When AuCuTiZn [F-43m, cubic] is calculated with PET-OMat-S (machine-learned potential), the formation enthalpy is -0.28 eV atom⁻¹.

We ran r²SCAN on CuLu3O6 [P-1, triclinic] (uniaxial ε_[100] = +3%, ε⊥ = 0) and found that its lowest ω_opt(Γ) (< 0 if imaginary) is 76.74 cm⁻¹.

We ran GGA-PBEsol on Bi3CuO6 [P2/m, monoclinic] and found that its formation enthalpy is -1.06 eV atom⁻¹.

When Cd3Zn3Te5Se [Cm] (on the lattice of Pb3Zn3Te5Se) is calculated with r²SCAN+rVV10 (remark: without LO-TO splitting), the highest optical phonon frequency at Γ is 253 cm⁻¹.

We ran WC on SrRuO3 [I4/mcm] and found that its total magnetic moment per atom is 0.31 μ_B/atom. Experimentally, SrRuO3 (orthorhombic perovskite, Pnma) has a saturation moment per atom of 0.28 μB.

We ran GGA-PBEsol on CoFeSi2 [C2/m, monoclinic] and found that its theoretical electronic band gap is 0.00 eV.

We ran GW (G₀W₀@PBE) on rock-salt CHf [Fm-3m, cubic] and found that its theoretical electronic band gap is 0.00 eV.

We ran r²SCAN on ordered Mg0.4Hg0.2Zn0.4O [R3m, rhombohedral] (under an applied pressure of 6 GPa) and found that its V/N is 12.2 Å³ per atom.

When MoS8TiW2 [P3m1, trigonal] is calculated with r²SCAN+rVV10, the V/N is 18.4 Å³ per atom.

When CoSiTi2 [F-43m, cubic] is calculated with HSEsol (remark: doubtful), the total magnetic moment per atom is 0.75 μ_B/atom.

When Cu4RhW [F-43m, cubic] is calculated with HISS, the D(E) averaged from about 0.2 eV below to about 0.2 eV above EF is 0.387 states/eV per atom.

When Ga2MgTi [P4/mmm, tetragonal] is calculated with GGA-PBEsol, the formation enthalpy is -0.35 eV atom⁻¹.